Calculated properties

r²SCAN gives rhombohedral AgAl2Au4Mg in R-3m a hyperbolic bandwidth of 0.00 eV and a mean ε2 over 800–2500 nm (interband only, no Drude term) of 27.
r²SCAN predicts that orthorhombic CaGa5Pt2 in Immm has a hyperbolic bandwidth of 0.00 eV and a mean ε2 over 800–2500 nm (interband only, no Drude term) of 34.
r²SCAN gives hexagonal In3RhSn2Sr3 in P-62m a hyperbolic bandwidth of 0.00 eV and a mean ε2 over 800–2500 nm (interband only, no Drude term) of 24.
r²SCAN predicts that tetragonal LaPd4Si4Sr in P4/mmm has a hyperbolic bandwidth of 0.00 eV and a mean ε2 over 800–2500 nm (interband only, no Drude term) of 28.
r²SCAN gives orthorhombic InIr2Mg2 in Immm a hyperbolic bandwidth of 0.00 eV and a mean ε2 over 800–2500 nm (interband only, no Drude term) of 22.
r²SCAN predicts that rhombohedral Ir2RhZr4 in R-3m has a hyperbolic bandwidth of 0.00 eV and a mean ε2 over 800–2500 nm (interband only, no Drude term) of 25.
r²SCAN predicts that tetragonal Ag3Ca2MgZn4 in P-4m2 has a hyperbolic bandwidth of 0.00 eV and a mean ε2 over 800–2500 nm (interband only, no Drude term) of 35.
r²SCAN gives orthorhombic Co3ZnZr3 in Cmcm a hyperbolic bandwidth of 0.00 eV and a mean ε2 over 800–2500 nm (interband only, no Drude term) of 46.
r2SCAN+rVV10 gives hexagonal As3K2Mo3 in P-6m2 a hyperbolic bandwidth of 0.00 eV and a mean ε2 over 800–2500 nm (interband only, no Drude term) of 4.8.
r²SCAN gives hexagonal N2PtTi3 in P63/mmc a hyperbolic bandwidth of 0.00 eV and a mean ε2 over 800–2500 nm (interband only, no Drude term) of 51.
r²SCAN gives tetragonal PdPtZr4 in P4/mcc a hyperbolic bandwidth of 0.00 eV and a mean ε2 over 800–2500 nm (interband only, no Drude term) of 60.
r²SCAN predicts that monoclinic Au2GaMg8 in C2/m has a hyperbolic bandwidth of 0.00 eV and a mean ε2 over 800–2500 nm (interband only, no Drude term) of 46.